DFT results

GGA-PBEsol run on LaTaNbPt₂ in I4̄m2 (remark: doubtful: the cell is unstable against strain in DFT) finished: elastic stiffness coefficient c11 = 150.7 GPa, elastic stiffness coefficient c12 = 107.0 GPa, elastic stiffness coefficient c13 = 160.0 GPa, elastic stiffness coefficient c33 = 199.9 GPa, elastic stiffness coefficient c44 = -20.03 GPa
PET-OMAD-S (machine-learned potential) run on Mg₂Nb₂Zr in I4/mmm finished: elastic stiffness coefficient c11 = 165.7 GPa, elastic stiffness coefficient c12 = 41.22 GPa, elastic stiffness coefficient c13 = 49.42 GPa, elastic stiffness coefficient c33 = 125.0 GPa, elastic stiffness coefficient c44 = 39.94 GPa
HISS run on Y₂In₂BN₅ in R3̄m (remark: doubtful: the cell is unstable against strain in DFT) finished: elastic stiffness coefficient c11 = 72.11 GPa, elastic stiffness coefficient c12 = 442.6 GPa, elastic stiffness coefficient c13 = 120.8 GPa, elastic stiffness coefficient c33 = 370.2 GPa, elastic stiffness coefficient c44 = 53.99 GPa
GGA-PBEsol run on MoRuAu in I4mm (remark: doubtful: the cell is unstable against strain in DFT) finished: elastic stiffness coefficient c11 = 228.7 GPa, elastic stiffness coefficient c12 = 322.2 GPa, elastic stiffness coefficient c13 = 178.5 GPa, elastic stiffness coefficient c33 = 319.6 GPa, elastic stiffness coefficient c44 = 115.0 GPa
MACE-MPA-0 (machine-learned potential) run on LiIrO₂ in R3̄m finished: elastic stiffness coefficient c11 = 151.9 GPa, elastic stiffness coefficient c12 = 136.1 GPa, elastic stiffness coefficient c13 = 81.42 GPa, elastic stiffness coefficient c33 = 209.1 GPa, elastic stiffness coefficient c44 = 29.30 GPa
PET-OMat-S (machine-learned potential) run on LiBeAs in P6₃/mmc finished: elastic stiffness coefficient c11 = 54.99 GPa, elastic stiffness coefficient c12 = 111.7 GPa, elastic stiffness coefficient c13 = 41.90 GPa, elastic stiffness coefficient c33 = 109.6 GPa, elastic stiffness coefficient c44 = -9.78 GPa
GGA-PBEsol run on Sc3Ga in I4/mmm (remark: doubtful: the cell is unstable against strain in DFT) finished: elastic stiffness coefficient c11 = 52.72 GPa, elastic stiffness coefficient c12 = 109.0 GPa, elastic stiffness coefficient c13 = 47.77 GPa, elastic stiffness coefficient c33 = 94.34 GPa, elastic stiffness coefficient c44 = 39.79 GPa
SevenNet-0+D3(BJ) (machine-learned potential) run on tetragonal scheelite LuNbO₄ (remark: doubtful: the cell is unstable against strain in DFT) finished: elastic stiffness coefficient c11 = 272.3 GPa, elastic stiffness coefficient c12 = 118.3 GPa, elastic stiffness coefficient c13 = 73.78 GPa, elastic stiffness coefficient c33 = 229.4 GPa, elastic stiffness coefficient c44 = 38.67 GPa
SevenNet-0+D3(BJ) (machine-learned potential) run on Ti₂N₂O in I4/mmm finished: elastic stiffness coefficient c11 = 188.9 GPa, elastic stiffness coefficient c12 = 200.5 GPa, elastic stiffness coefficient c13 = 131.1 GPa, elastic stiffness coefficient c33 = 208.4 GPa, elastic stiffness coefficient c44 = 18.38 GPa
r²SCAN run on BaAg₂Cl₈ in I422 finished: elastic stiffness coefficient c11 = 23.65 GPa, elastic stiffness coefficient c12 = 13.47 GPa, elastic stiffness coefficient c13 = 11.49 GPa, elastic stiffness coefficient c33 = 25.29 GPa, elastic stiffness coefficient c44 = 0.28 GPa
SevenNet-l3i5 (machine-learned potential) run on LiAuTe2 in P3m1 finished: elastic stiffness coefficient c11 = 32.18 GPa, elastic stiffness coefficient c12 = 60.81 GPa, elastic stiffness coefficient c13 = 18.06 GPa, elastic stiffness coefficient c33 = 62.43 GPa, elastic stiffness coefficient c44 = -70.09 GPa
GGA-PBEsol run on NaAs₃ in R3̄m (remark: doubtful: the cell is unstable against strain in DFT) finished: elastic stiffness coefficient c11 = 2.98 GPa, elastic stiffness coefficient c12 = 29.75 GPa, elastic stiffness coefficient c13 = 10.81 GPa, elastic stiffness coefficient c33 = 22.08 GPa, elastic stiffness coefficient c44 = 1.33 GPa
GGA-PBEsol run on Nb₂Ge in P4/nmm (remark: doubtful: the cell is unstable against strain in DFT) finished: elastic stiffness coefficient c11 = 199.9 GPa, elastic stiffness coefficient c12 = 239.7 GPa, elastic stiffness coefficient c13 = 105.7 GPa, elastic stiffness coefficient c33 = 370.7 GPa, elastic stiffness coefficient c44 = 64.34 GPa
SevenNet-l3i5 (machine-learned potential) run on BaAg₂Br₈ in I422 finished: elastic stiffness coefficient c11 = 12.98 GPa, elastic stiffness coefficient c12 = 5.81 GPa, elastic stiffness coefficient c13 = 4.94 GPa, elastic stiffness coefficient c33 = 11.13 GPa, elastic stiffness coefficient c44 = -1.02 GPa
HSE run on PtRhB₂ in I4̄m2 (remark: doubtful: the cell is unstable against strain in DFT) finished: elastic stiffness coefficient c11 = 244.7 GPa, elastic stiffness coefficient c12 = 331.2 GPa, elastic stiffness coefficient c13 = 124.7 GPa, elastic stiffness coefficient c33 = 217.3 GPa, elastic stiffness coefficient c44 = 17.49 GPa
MACE-MPA-0 (machine-learned potential) run on MgScIrGe in F4̄3m finished: elastic stiffness coefficient c11 = 131.9 GPa, elastic stiffness coefficient c12 = 142.0 GPa, elastic stiffness coefficient c44 = 79.33 GPa